Crystal  Space group  Case  Method  Remark  Energy of formation [eV]
trigonal VNbCSn  P-3m1, trigonal  neutral Va_C (next to 6 V), 32-atom host supercell, chemical potentials taken from the elemental phases  PBEsol  doubtful  2.30
monoclinic SnCdCu2S3Se  Cm, monoclinic  neutral Vac_Cu, 32-atom host supercell, chemical potentials taken from the elemental phases  PBEsol  -  0.74
cubic BiKO3  Pn-3, cubic  neutral Vac_O (2-fold site), 60-atom host supercell, chemical potentials taken from the elemental phases  r2SCAN+D4  -  2.08
W3GeSi5  Fmm2  neutral Ge-on-W antisite (next to 3 Ge and 7 Si), 27-atom cell, from the pure elements  PBEsol  -  4.56
Cs2Li2TiO4  P-1  neutral O vacancy (site 3 of 4), 36-atom cell, from the pure elements  PBEsol  -  6.08
cubic SnNiNb  F-43m, cubic  neutral Vac_Ni, 24-atom host supercell, chemical potentials taken from the elemental phases  MS1  doubtful: it includes the strain energy of another functional's geometry  1.13
trigonal GaIn3Te2Se2  P3m1, trigonal  neutral Ga_Te (site 2 of 4), 48-atom host supercell, chemical potentials taken from the elemental phases  MACE-MPA-0+D3(BJ) (machine-learned potential)  -  1.53
hexagonal AuYSi  P63/mmc, hexagonal  neutral Vac_Y, 24-atom host supercell, chemical potentials taken from the elemental phases  OFR2  doubtful: it includes the strain energy of another functional's geometry  4.22
tetragonal InAg2Rh  P4/mmm, tetragonal  neutral In_Rh, 32-atom host supercell, chemical potentials taken from the elemental phases  vdW-DF  doubtful: it includes the strain energy of another functional's geometry  2.45
trigonal Al5CuTi4  P3m1, trigonal  neutral Vac_Ti (site 4 of 4), 40-atom host supercell, chemical potentials taken from the elemental phases  MACE-MPA-0 (machine-learned potential)  -  2.27
Sb2S3  -  neutral Sb vacancy (site 2 of 2) in a sheet, 30-atom cell, S-rich  PBEsol  -  1.62
tetragonal Pt3ZrMg2  P4/mmm, tetragonal  neutral Zr_Pt (next to 8 Mg and 4 Pt), 24-atom host supercell, chemical potentials taken from the elemental phases  MACE-MPA-0 (machine-learned potential)  -  2.56
orthorhombic Ti3GeN  Cmcm, orthorhombic  neutral C_i, 30-atom host supercell, chemical potentials taken from the elemental phases  optPBE-vdW  doubtful: it includes the strain energy of another functional's geometry  1.73
triclinic Zn7MgS4Se4  P1, triclinic  neutral Vac_Zn (site 4 of 7), 32-atom host supercell, chemical potentials taken from the elemental phases  r2SCAN  -  3.88
triclinic Pd3Sr3Si  P-1, triclinic  neutral Vac_Si, 28-atom host supercell, chemical potentials taken from the elemental phases  PET-OMat-S (machine-learned potential)  -  1.70
hexagonal In3Hf5  P63/mcm, hexagonal  neutral Hf_i, indium-rich, 32 atoms/cell  PBEsol  -  2.11